{"compound": "Sc2Ru5SnB2", "space_group": "P4/mbm", "method": "r2SCAN meta-GGA", "colour CIELAB (L*)": 69, "colour CIELAB (a*)": 1, "colour CIELAB (b*)": -7, "colour CIELAB (C*)": 7}